Computed values

Within r²SCAN+rVV10, Pb₂Tl₂S₃ [C2/m] (biaxially strained by +1% in the (001) plane) (remark: without LO-TO splitting) is found to have a highest-frequency Γ mode without LO–TO splitting of 249 cm⁻¹.